Simulation summary

Q: What does DFT-r2SCAN give for the (100) surface plane of SnSi₂Ge₃ (I4̄m2, tetragonal) (slab thickness 6.1 Å, H-passivated)?
A: The surface energy referenced to the bulk and molecular H₂ is 0.264 J/m^2.

Q: What does DFT-PBE give for the (100) surface of HfZrO4 (Pmmn) (5.4 Å film)?
A: The specific surface energy is 1.76 J/m^2.

Q: What does DFT-PBE give for CsRbSr₂Cl₆ (Amm2, orthorhombic)?
A: The polycrystalline shear modulus in the Voigt-Reuss-Hill approximation is 7.47 GPa, the VRH-averaged elastic modulus E is 19.56 GPa, the maximum zone-centre phonon frequency ω_max of the modelled cell is 213.7 1/cm, the mixing enthalpy with respect to Cmcm CsSrCl₃ and Cmcm RbSrCl₃ is 0.914 meV atom⁻¹, the Hill-averaged Poisson ratio is 0.309 and the polycrystalline P-wave velocity is 3.042 km/s.

Task: estimate the rSCAN result for the neutral point defect Pt_Cu (next to 8 Al and 2 Ru) in RuPtCu₂Al₈ (C222, orthorhombic) (36-site supercell).
Answer: DOS within ~0.4 eV of EF 0.386 states/eV per atom